Computed values

- BiSbOS2 (space group P4/nmm): rVV10 volume per atom 21.8 Å³/atom